{"formula": "HfZr2CN2", "sg": "P3m1", "case": "+1.2% [0001] uniaxial strain", "xc": "PET-OMAD-S (machine-learned potential)", "volume [Å^3/atom]": 12.0}
{"formula": "EuSrHfZrO6", "sg": "F-43m", "case": "under 2 GPa", "xc": "DFT-PBE", "maximum local spin moment [Bohr magnetons]": 6.658}